Simulation summary

Calculations on Nb5Mo3 (P4/mmm, No. 123) (under 15 GPa) with DFT-PBEsol (remark: doubtful: the k-mesh, or the interpolation on it, may be too coarse) yield a density of states within about 0.2 eV of the Fermi level of 0.687 states/eV per atom. Calculations on RuAuCd2In2 (P4/mmm, No. 123) with MACE-MPA-0 (machine-learned potential) (remark: without LO-TO splitting) yield a top optical phonon of 175 cm⁻¹.